Computed values

the loss of one H atom from adsorbed CH₂C(C)CH to the Ru(101̄5) surface, leaving CH₂C(C)C* and H* was studied in r2SCAN+rVV10//rev-vdW-DF2 (remark: not checked against measurements), where its energy of reaction with all species adsorbed separately equals -0.21 eV.
Within HSE06-D3(BJ)//r2SCAN+rVV10, the reaction O-Zr(NMe2)3* + H2O → O-Zr(NMe2)2(OH)* + HNMe2 (co-reactant's ligand exchange; following O-H* + Zr(NMe2)4 → O-Zr(NMe2)3* + HNMe2; the grafted Zr is bonded to one O and one OH of the surface) on α-cristobalite SiO2(101) with 4.9 single silanols per nm² (1.63 nm² cell) (remark: not checked against measurements; other bonds change too; the starting surface has a lower form) is found to have a reaction energy with both reactants and products at infinite separation of -1.35 eV and a reaction energy excluding product desorption (separated reactants to adsorbed products) of -1.36 eV.